DFT results

We ran r²SCAN on an In atom (bonded to 5 O; 3.50 Å from the defect) at an O vacancy holding two H (charge 0; as two H on metals; the missing O was bonded to 1 In, 1 Ga and 1 Zn; nearest metals Ga at 1.8 Å, Zn at 2.2 Å, In at 2.3 Å, Zn at 2.8 Å and Ga at 3.6 Å) in InGaZnO4 in the amorphous phase (remark: not checked against measurements; a learned potential made the glass; includes a lasting rearrangement of the glass; with the core hole its sign may differ) and found that its initial-state In 1s binding-energy shift (relative to its element's mean in the defect-free film) is 0.15 eV and its initial-state In 1s binding-energy shift (relative to the same atom without the defect) is 0.18 eV.